r2SCAN+rVV10 gives the (100) monoclinic BaSnSiSe₄ surface (space group P2₁/m, monoclinic) (top layer 2 Se, then Si) a surface energy of 0.34 J/m2. r2SCAN gives the (21-34) rhombohedral Y₃ScO₆ surface (space group R-3, rhombohedral) (top layer YO, then YO and O) a surface energy of 1.36 J/m2. r2SCAN gives the (100) orthorhombic Ag₅SiO₄ surface (space group Pnnm, orthorhombic) (top layer 2 Ag, then Ag₂O) a surface energy of 0.80 J/m2. r2SCAN gives the (100) orthorhombic TiNiGe surface (space group Pnma, orthorhombic) (top layer Ti, then Ni) a surface energy of 2.40 J/m2.